Computed values

Au self-diffusion along the Σ11 (113)[1-10] symmetric tilt grain boundary in fcc Au by DFT (PBEsol) (remark: the same calculation in r2SCAN missed its lab check; may depend on the cell's width) → activation energy in the easiest direction minus the bulk's -0.48 eV
gaseous Ti(C13H28N3)(C5H5)2 (C13H28N3 has SMILES CC(C)N=C([N-]C(C)C)N(C(C)C)C(C)C), from the crystal with space group P21/c, 4 formula units per primitive cell by r2SCAN on an unrelaxed geometry taken from a crystal → energy of the S = 3/2 state relative to the S = 1/2 state 317 kJ/mol
initially bare α-quartz SiO2(0001), closed by siloxane bridges, after replacing 1.4 O per nm² by 2 F each, 1.44 nm² cell by r2SCAN+rVV10 → mean Bader charge before the modification (surface Si bonded to 1 F of the added atoms) 3.35 e, mean Bader charge after the modification (surface Si bonded to 1 F of the added atoms) 3.37 e, mean length of the intact back bonds to O before the modification (surface Si bonded to 1 F of the added atoms) 1.609 Å, mean length of the intact back bonds to O after the modification (surface Si bonded to 1 F of the added atoms) 1.605 Å
β-silicon nitride (P63/m), iridium substitutional on silicon, spin state with total moment 1 μB for defect charge -2 and 0 μB for defect charge -3, metastable form of the defect at charge -2 by r2SCAN meta-GGA (remark: the spin is unsure; one vibration describes it poorly; such barriers missed their lab check, and real ones can be far lower) → classical capture barrier from the configuration-coordinate curves (electron capture at charge -2) 0.10 eV, Marcus capture barrier (electron capture at charge -2) 0.00 eV, Marcus capture barrier (hole capture at charge -3) 1.17 eV